Simulation summary

FeGe3 in P-1, neutral Ge vacancy (site 2 of 3), 32-atom cell, Fe-rich
functional: r²SCAN
remark: doubtful
E_f: 0.7 eV